Calculated properties

At the PET-OMAD-S (machine-learned potential) level, inverse spinel magnesium gallate in Imma (+2.25% uniaxial strain along [001], other dimensions held) shows a strain energy of 4.337 meV atom⁻¹ and an applied uniaxial stress (σ > 0 for tension) of 5.895 GPa.

At the PBE0@PBE level, MoWTe₄ in P-6m2 (+0.8% uniaxial strain along [1-100]) shows a calculated band gap of 1.75 eV.

At the DFT (PBE) level, Ti₂Hf in C2/m (+1.2% uniaxial strain along [001]) shows a V/N of 19.2 Å3/atom.

At the MS2 level, AlGa₄InN₆ in P3m1 (-1% uniaxial strain along [0001]) shows an average electron effective mass of 0.16 m_e.

According to PET-MAD-S 1.6 (machine-learned potential), Al₃As₂Sb in P2/m has a frequency of the lowest Γ-point optical mode (negative values denote imaginary frequencies) of -58.98 cm^-1.

At the DFT (PBE) level, ScNaSn in F-43m shows a formation enthalpy of 0.17 eV per atom.

At the PBEsol+D3 level, an isolated sheet of GaS (gallium(II) sulfide) shows a frequency of the lowest Γ-point optical mode (negative values denote imaginary frequencies) of 69.18 cm^-1.

According to DFT (r2SCAN), Co₂FeCrN₄ in Cm (-0.5% biaxial strain in the (001) plane) has a maximum first-shell bond length around nitrogen of 1.882 angstrom and a lattice strain perpendicular to the (001) planes of 0.678 %.

At the DFT (PBEsol) level, Fe₃InO₆ in R3 (+1% biaxial strain in the (0001) plane) shows a maximum spin magnetic moment on a single atom of 3.766 Bohr magnetons, a strain energy of 1.918 meV atom⁻¹ and a mean in-plane stress σ∥ (positive = tensile) of 3.306 GPa.

At the DFT (PBE) level, In₂AgKSe₄ in I-4 (at 8 GPa) shows a calculated density of 5.991 g cm⁻³, an average distance from each atom to its closest neighbor of 2.629 angstrom, a shortest bond length from K to its first coordination sphere of 3.107 angstrom, a maximum first-shell bond length around potassium of 3.107 angstrom and a volumetric strain of -25.43 %.

At the DFT (r2SCAN) level, Sn₂CuAu₂Pd₃ in Pmm2 (remark: doubtful: it includes the strain energy of another functional's geometry) shows a formation enthalpy of -0.24 eV per atom.

At the TPSS level, hcp cobalt in P6₃/mmc (remark: doubtful) shows a mean magnitude of the group velocity on the Fermi surface of 3.402 10⁵ m/s.